Computed values

Within rev-vdW-DF2//r2SCAN+rVV10, the reaction MoH(C5H5)2* + H2 → MoH2(C5H5)2* + H* (with that H on an atom that held the fragment) on TiN(111), with a full layer of O in the places of the next N, and H on one O in three, carrying the product of O-H* + MoCp2H2 → O-MoH(C5H5)2* + H2 (0.93 nm² cell) (remark: not checked against measurements; a structure isn't fully relaxed; the precursor's own reaction is doubtful; the reference surface relaxed to a lower form) is found to have a reaction barrier from the adsorbed state of 0.99 eV and an E_TS − E(separated reactants) of 0.88 eV.